{"formula": "Ag2Ga5", "sg": "C2/m", "xc": "r²SCAN", "450 nm reflectance [%]": 77, "550 nm reflectance [%]": 79, "633 nm reflectance [%]": 79, "650 nm reflectance [%]": 80}
{"formula": "Nb3Rh3Pt2", "sg": "Pmmm", "xc": "r²SCAN", "formation enthalpy [eV per atom]": -0.61}
{"formula": "NpTa2N5", "sg": "Cmcm", "xc": "r²SCAN shifted to the HSE06 gap", "static refractive index n(0)": 2.98, "electronic dielectric constant": 8.90, "optical constant n at 589 nm": 3.44, "long-wavelength Δn": 0.195, "optical anisotropy Δn (589 nm)": 0.440, "photon energy at which the direct absorption coefficient reaches 1 μm⁻¹ [eV]": 2.08}
{"formula": "EuFe2Al8", "sg": "Pbam", "xc": "r²SCAN", "europium 5d occupation number per atom": 2.1, "occupied Eu 5d band center relative to the Fermi level [eV]": -2.86, "europium 4f occupation number per atom": 6.8, "occupied Eu 4f band center relative to the Fermi level [eV]": -0.55, "iron 3d occupation number per atom": 7.1, "occupied Fe 3d band center relative to the Fermi level [eV]": -1.98}
{"formula": "Rb3Sr2US6", "sg": "C2/m", "xc": "r²SCAN+rVV10", "saturation magnetisation μ_0M_s [T]": 0.033}
{"formula": "Ba8ZnSn2", "sg": "C2/m", "xc": "r²SCAN", "tin 5p occupation number per atom": 4.4, "occupied Sn 5p band center relative to the Fermi level [eV]": -1.42}
{"formula": "C14H10Br2N2", "sg": "P21/c", "xc": "r²SCAN+rVV10", "me* (DOS) [m_0]": 3.7, "NC (300 K) [per cm³]": 1.8e+20, "spacing of the two lowest CBs [eV]": 0.00, "hole effective mass [m_0]": 8.3, "effective hole mass for density of states calculations [m_0]": 6.8, "effective density of states in the valence band at 300 K [per cm³]": 4.4e+20}
{"formula": "NdPS", "sg": "Pnma", "xc": "r²SCAN", "electron effective mass along the b axis [m_0]": 0.29, "electron effective mass along [100] [m_0]": 0.31, "electron effective mass along c [m_0]": 0.40}